crystal	symmetry	system	method	remark	result
UCu$_{2}$Ge$_{2}$	I4/mmm, no. 139	Si dopant on a Ge site (Si$_\text{Ge}$), on 1 of 10 sublattice sites	PBEsol	-	density of states within about 0.4 eV of the Fermi level 1.374 states/eV per atom; spin polarisation near the Fermi level 72.06 %; net spin moment of the cell 12.72 μB; largest spin moment on one atom 2.126 μB
MgYSn$_{2}$	P4/mmm, no. 123	-	HISS	-	density of states within about 0.4 eV of the Fermi level 0.416 states/eV per atom
Ca$_{5}$Ag	C2/m, no. 12	neutral Ca vacancy (V$_\text{Ca}$) (12-fold site), 36 atoms/cell	r2SCAN+SOC	-	density of states within about 0.4 eV of the Fermi level 1.006 states/eV per atom
La3ScO	Pm-3m	neutral La vacancy, 35-atom cell	r2SCAN+SOC	-	density of states within about 0.4 eV of the Fermi level 1.007 states/eV per atom
PdCuIn$_{4}$	I422, no. 97	-	mBEEF	-	density of states within about 0.4 eV of the Fermi level 0.373 states/eV per atom
Mg$_{4}$Ag$_{3}$	R-3, no. 148	neutral Mg antisite on the Ag site (Mg$_\text{Ag}$), 28 atoms/cell	TM	doubtful	density of states within about 0.4 eV of the Fermi level 0.322 states/eV per atom
rutile VO$_{2}$	-	Ag dopant on a vanadium site (Ag$_\text{V}$), on 1 of 8 sublattice sites	r2SCAN	-	density of states within about 0.4 eV of the Fermi level 0.291 states/eV per atom; spin polarisation near the Fermi level 93.78 %; net spin moment of the cell 4 μB; largest spin moment on one atom 1.215 μB
Yb$_{3}$Si$_{5}$	P31m, no. 157	-	BEEF-vdW	-	density of states within about 0.4 eV of the Fermi level 0.372 states/eV per atom